First-principles data

* clean Si(001)-2×1, reaction SiH4(g) → SiH3* + H* (dissociative adsorption; SiH3 goes to the As atom and H to the Si atom) at the two atoms of one dimer (bare Si and bare As), 2.36 nm² cell: HSE06-D3(BJ)//r2SCAN+rVV10 (remark: r2SCAN+rVV10 missed its lab check on barriers; its electronic state is in doubt) Ea (relative to the adsorbed state) 0.33 eV, ETS relative to separated reactants 0.25 eV, barrier for the reverse reaction 1.63 eV, overall energy barrier (largest rise from any state to a later one) 0.33 eV
* amorphous In-Ga-Zn oxide (In:Ga:Zn = 10:1:1), O atom (bonded to 3 In; 3.67 Å from the defect) at interstitial H (charge +1; as a hydroxyl; nearest metals Zn at 2.2 Å, In at 2.6 Å, In at 2.7 Å, In at 2.8 Å and In at 2.9 Å): HSE06 on r2SCAN geometries (remark: such values missed their lab check; a learned potential made the glass) ¹⁷O NMR quadrupolar coupling parameter C_Q -3.32 MHz
* uncovered (0001) face of cobalt, F atom (in F4S; bonded to S, and to Co of the surface) of reacted SF6 (split into F4S (on Co) and 2 × F (on Co)), coverage 1.19 per nm²: RPBE ΔSCF on r2SCAN+rVV10 geometries (remark: its lab check passed, but had no case like this; other products may be lower) F 1s core-electron binding energy (CEBE) from EF on a scale anchored to one measured line 684.48 eV
* O3 on an initially clean (110) surface of In0.5Ga0.5As, coverage 0.69 per nm², reacted: split into O2 (on As and Ga) and O (on As and Ga), 1 O-O bond opened: HSE06-D3//r2SCAN+rVV10 (remark: the same calculation in r2SCAN+rVV10 missed its lab check; the alloy is an ordered stand-in; other products may be lower) adsorption energy with surface reaction, referenced to the gas-phase molecule (exothermic negative) -4.58 eV
* the Al vacancy on Al/Ti-terminated Cmmm Al2Ti(010), ideal cut, lowest-energy termination, with the a axis shorter than b: PBEsol (remark: the same calculation in r2SCAN missed its lab check on pure metals' adatoms) Em (∥ [100]) 2.43 eV, diffusion activation energy parallel to [100], including the defect formation energy, for the stoichiometric crystal at 300 °C 4.05 eV, migration barrier across [100] 2.46 eV, sum of formation and migration energies for diffusion across [100], stoichiometric composition at 300 °C 4.08 eV
* amorphous InGaZnO4 of low density (5.53 g/cm³), Ga atom (bonded to 5 O; 2.69 Å from the defect) at interstitial H (charge +1; as a hydroxyl; nearest metals Zn at 2.5 Å, In at 2.6 Å, Zn at 2.6 Å, Ga at 2.7 Å and Zn at 2.9 Å): HSE06 on r2SCAN geometries (remark: such values missed their lab check; a learned potential made the glass; the structure isn't a minimum in HSE06; includes a lasting rearrangement of the glass) ⁷¹Ga C_Q 19.4 MHz
* amorphous oxide with a metal composition of In:Ga:Zn = 2:1:3, O atom (bonded to 2 In and 1 Ga; 2.88 Å from the defect) at an O vacancy holding one H (charge -1; as H on metal; the missing O was bonded to 2 In, 1 Ga and 1 Zn; nearest metals In at 2.1 Å, Zn at 2.1 Å, Ga at 2.1 Å, In at 2.2 Å and Zn at 3.3 Å): HSE06 on r2SCAN geometries (remark: such values missed their lab check; a learned potential made the glass; metals trap two of the electrons, and in HSE06 such forms are almost never as stable as charge +1; includes a lasting rearrangement of the glass) ¹⁷O NMR quadrupolar coupling parameter C_Q -5.50 MHz
* amorphous Ga2O3, O atom (bonded to 3 Ga; to 4 Ga without the defect; 2.62 Å from the defect) at interstitial H (charge -1; as H on metal; nearest metals Ga at 1.6 Å, Ga at 2.3 Å, Ga at 2.6 Å, Ga at 2.7 Å and Ga at 3.1 Å): HSE06 on r2SCAN geometries (remark: such values missed their lab check; a learned potential made the glass; usually not the lowest form at this charge; includes a lasting rearrangement of the glass) ¹⁷O NMR quadrupolar coupling parameter C_Q 4.75 MHz